A neutral Sn-on-Pt antisite (site 2 of 5) in TiPt12Sn3 (P4/mmm) (32-atom cell) was studied in r²SCAN, where its average outward displacement of the defect's nearest neighbors equals 0.001 Å and its maximum host-atom displacement equals 0.078 Å.
A neutral missing Mo atom (VMo) in MoLi3O3F3 (R3, No. 146) (40 atoms/cell) was studied in r²SCAN, where its average outward displacement of the defect's nearest neighbors equals -0.702 Å and its maximum host-atom displacement equals 0.773 Å.
A neutral In-on-Zr antisite (InZr) in InZr4Ge (P4/mcc, No. 124) (24 atoms/cell) was studied in r²SCAN, where its average outward displacement of the defect's nearest neighbors equals 0.088 Å and its maximum host-atom displacement equals 0.115 Å.
A neutral Mo-on-Nb antisite (MoNb) in Mo5Nb (C2/m, No. 12) (36 atoms/cell) was studied in r²SCAN, where its average outward displacement of the defect's nearest neighbors equals -0.021 Å and its maximum host-atom displacement equals 0.023 Å.
Within r²SCAN, a neutral In-on-Mn antisite (InMn) in In2MnGeO6 (R3, No. 146) (40 atoms/cell) is found to have an average outward displacement of the defect's nearest neighbors of -0.002 Å and a maximum host-atom displacement of 0.110 Å.
Within r²SCAN, a neutral Cu-on-Mg antisite (CuMg) (site 1 of 3) in GaCuMg6O8 (P4/mmm, No. 123) (32 atoms/cell) is found to have an average outward displacement of the defect's nearest neighbors of 0.086 Å and a maximum host-atom displacement of 0.129 Å.
A neutral Mn-on-Ti antisite in Ti2NbMn3 (P4/mmm) (24-atom cell) was studied in r²SCAN (remark: doubtful), where its average outward displacement of the defect's nearest neighbors equals 0.006 Å and its maximum host-atom displacement equals 0.086 Å.
Within r²SCAN, a neutral Sr vacancy in Sr2HfPtO6 (C2/m) (30-atom cell) is found to have an average outward displacement of the defect's nearest neighbors of 0.179 Å and a maximum host-atom displacement of 0.203 Å.
Within r²SCAN, a neutral missing C atom (VC) in Ta2CN (P-3m1, No. 164) (32 atoms/cell) is found to have an average outward displacement of the defect's nearest neighbors of 0.041 Å and a maximum host-atom displacement of 0.108 Å.
Within r²SCAN, a neutral missing Ag atom (VAg) (site 1 of 4) in SnAg8Sr3 (Cm, No. 8) (36 atoms/cell) is found to have an average outward displacement of the defect's nearest neighbors of 0.139 Å and a maximum host-atom displacement of 0.584 Å.
Within r²SCAN, a neutral C-on-N antisite (CN) in Ta6CN2 (P-3m1, No. 164) (36 atoms/cell) is found to have an average outward displacement of the defect's nearest neighbors of -0.003 Å and a maximum host-atom displacement of 0.011 Å.
Within r²SCAN, a neutral B-on-Ru antisite in LaRuCoB2 (I-4m2) (25-atom cell) is found to have an average outward displacement of the defect's nearest neighbors of -0.162 Å and a maximum host-atom displacement of 0.163 Å.
A neutral missing Sb atom (VSb) in cobalt antimonate (CoSb2O6) (P-31m, No. 162) (27 atoms/cell) was studied in r²SCAN (remark: not the ground state), where its average outward displacement of the defect's nearest neighbors equals 0.299 Å and its maximum host-atom displacement equals 0.387 Å.
A neutral Al-on-Ga antisite in GaAlBN3 (Cmc21) (24-atom cell) was studied in r²SCAN, where its average outward displacement of the defect's nearest neighbors equals -0.044 Å and its maximum host-atom displacement equals 0.055 Å.
Within PBEsol, a neutral missing Nd atom (VNd) in NdH3O3 (P63/m, No. 176) (28 atoms/cell) is found to have an average outward displacement of the defect's nearest neighbors of 0.158 Å and a maximum host-atom displacement of 0.697 Å.
Within r²SCAN, a neutral missing Sb atom (VSb) (site 4 of 5) in AlGa5AsSb5 (P3m1, No. 156) (36 atoms/cell) is found to have an average outward displacement of the defect's nearest neighbors of -0.639 Å and a maximum host-atom displacement of 1.696 Å.